Computed values

Crystal & Symmetry & System & Method & Result \\
\hline
La$_{2}$Co$_{3}$PtAs$_{4}$ & P$\bar{4}$m2 & neutral lanthanum-on-cobalt antisite (LaCo) (4-fold site), 30-atom host supercell & PBEsol & mean outward shift of the defect site's first shell of neighbours 0.312 Å; largest shift of a host atom 0.315 Å \\
(110)-oriented Sr$_{4}$Mg$_{3}$Ag surface & P4/mmm & 14.3 Å thick layer & HISS & density of states within about 0.2 eV of the Fermi level 0.727 states/eV per atom \\